With r2SCAN-D4//ωB97X-D3(BJ), we obtain for the gas-phase reaction MoO2Br2 + SiCl(OSiH3)3 → MoO2BrCl + SiBr(OSiH3)3 (second reactant: a molecular model of a chloride; surface modeled: silica) (remark: not checked against measurements) a Δ‡H at 298 K (singlet PES, referenced to separated reactants) of 112.6 kJ mol⁻¹.
Calculations on the gas-phase reaction AsCl3 + H2O → AsCl2(OH) + HCl with CCSD(T)//PBE0-D3(BJ) (remark: not checked against measurements; the barrier from the reactants' complex may be much higher) yield a one-step enthalpic barrier at 298 K, measured from the isolated reactants of 70.6 kJ mol⁻¹.
Calculations on the gas-phase reaction As(NEt2)3 + NH3 → As(NH2)(NEt2)2 + HNEt2 with ωB97M-V//PBE0-D3(BJ) (remark: not checked against measurements; the barrier from the reactants' complex may be much higher) yield a one-step enthalpic barrier at 298 K, measured from the isolated reactants of 133.5 kJ mol⁻¹, a ΔG‡ (298 K, 1 bar), one step, relative to separated reactants of 185 kJ mol⁻¹, a ΔG‡ (500 K, 1 bar), one step, relative to separated reactants of 218 kJ mol⁻¹ and a ΔG‡ (700 K, 1 bar), one step, relative to separated reactants of 250 kJ mol⁻¹.
With PW6B95-D3(BJ)//ωB97X-D3(BJ), we obtain for the gas-phase conversion of Pt(CH₂CHCH₂)₂ to Pt(CH₂CHCH₂)(HCOO) via protonolysis by HCOOH with release of CH₃CHCH₂ (remark: the same calculation in ωB97M-V missed its lab check on activation energies; part of the path wasn't followed, so the barrier may be higher) a Δ‡H at 298 K (singlet PES, referenced to separated reactants) of 55.3 kJ mol⁻¹.
Calculations on the gas-phase reaction SiF3(NiPr2) → SiHF3 + iPrN=CMe2 with PBE0-D3(BJ) (remark: not checked against measurements) yield a one-step enthalpic barrier at 298 K of 266.0 kJ mol⁻¹ and a single-step entropy of activation, ΔS‡, at 298 K and 1 bar of -11 J/(mol K).
With PBE0-D3(BJ), we obtain for the gas-phase reaction SnH3(NMe2) → SnH2 + HNMe2 (remark: not checked against measurements) a one-step enthalpic barrier at 298 K of 171.7 kJ mol⁻¹ and a single-step entropy of activation, ΔS‡, at 298 K and 1 bar of 2 J/(mol K).
With ωB97M(2)//PBE0-D3(BJ), we obtain for the gas-phase reaction Al(iBu)3 + H2O → Al(iBu)2(OH) + isobutane (remark: not checked against measurements; the reactants first form a complex; the barrier from the reactants' complex may be much higher) a one-step enthalpic barrier at 298 K, measured from the isolated reactants of -6.2 kJ mol⁻¹.
With PW6B95-D3(BJ)//ωB97X-D3(BJ), we obtain for the ligand redistribution SiHCl₃(g) + SiH₂I₂(g) → SiCl₃I(g) + SiH₃I(g) (remark: not checked against measurements) a Δ‡H at 298 K (singlet PES, referenced to separated reactants) of 180.7 kJ mol⁻¹.
With r2SCAN-D4//PBE0-D3(BJ), we obtain for the gas-phase reaction SiH2Cl2 → SiCl2 + H2 (remark: the same calculation in ωB97M-V missed its lab check) a one-step enthalpic barrier at 298 K of 290.0 kJ mol⁻¹.
Calculations on the gas-phase abstraction Cu(iPr-amd) + Cl → Cu(CH3CH(CH3)NC(CH3)NC(CH3)CH3) + HCl (iPr-amd: N,N'-diisopropylacetamidinate) with PW6B95-D3(BJ)//ωB97X-D3(BJ) (remark: the same calculation in ωB97M-V missed its lab check on activation energies; the saddle lies below the separated products) yield an activation enthalpy ΔH‡ at 298 K for the doublet pathway from isolated reactants of -141.8 kJ mol⁻¹.
With PBE0-D3(BJ), we obtain for the gas-phase reaction CrCp2 + H2O → CrCp(OH) + CpH (remark: not checked against measurements; a ground state's spin is unsure; the products need a change of spin; the barrier from the reactants' complex may be much higher) a one-step enthalpic barrier at 298 K, measured from the isolated reactants of 123.7 kJ mol⁻¹ and an entropy of activation at 298 K and 1 bar (elementary step, from separated reactants) of -152 J/(mol K).
With r2SCAN-D4//ωB97X-D3(BJ), we obtain for the gas-phase reaction MoOF4 + SiH3OH → MoO(OSiH3)F3 + HF (second reactant: a molecular model of a lone silanol, in its smallest model; surface modeled: silica) (remark: not checked against measurements) a Δ‡H at 298 K (singlet PES, referenced to separated reactants) of 6.7 kJ mol⁻¹.
Calculations on the gas-phase reaction HfCl3(NEtMe) → HfCl3(NHMe) + C2H4 with ωB97M(2)//PBE0-D3(BJ) (remark: not checked against measurements) yield a one-step enthalpic barrier at 298 K of 330.1 kJ mol⁻¹.
Calculations on the gas-phase reaction Si(CH3)3(NHSi(CH3)3) + Si(O)(OSiH3)3 → Si(CH2)(CH3)2(NHSi(CH3)3) + Si(OH)(OSiH3)3 (second reactant: a molecular model of a non-bridging oxygen, which is an Si-O radical; surface modeled: silica) with ωB97M-V//ωB97X-D3(BJ) (remark: not checked against measurements) yield an activation enthalpy ΔH‡ at 298 K for the doublet pathway from isolated reactants of -26.3 kJ mol⁻¹.
With ωB97M(2)//PBE0-D3(BJ), we obtain for the gas-phase reaction PH2I → PH + HI (remark: not checked against measurements; the products need a change of spin) a one-step enthalpic barrier at 298 K of 283.8 kJ mol⁻¹.
Calculations on the homogeneous gas reaction SiH₂I₂ + H → SiH₂I + HI (abstraction by H) with CCSD(T)//ωB97X-D3(BJ) (remark: the same calculation in ωB97M-V missed its lab check on activation energies; its basis overbinds saddles with such heavy atoms, so the barrier is probably too low) yield an activation enthalpy ΔH‡ at 298 K for the doublet pathway from isolated reactants of 16.0 kJ mol⁻¹.